First-principles data

PBEsol on HSE06 geometries gives Sn on Hf's site next to W on Hf's site in monoclinic HfO2 (space group P21/c) (charge -1, spin 1/2, about C1 symmetry, nucleus: O with 3 Hf at 2.09 to 2.20 Å and 1 Sn at 2.39 Å, 4.11 Å from the atom with the most spin) (remark: this charge is never the stable one; may be spin-contaminated) a ¹⁷O A$_{iso}$ of 30.5 MHz, an axial component of the ¹⁷O hyperfine tensor, (A∥ − A$_{iso}$)/2 of 2.96 MHz, a ¹⁷O nuclear quadrupole coupling e²Qq/h of -1.16 MHz and an atomic spin population (Voronoi partitioning) of -0.030 electrons.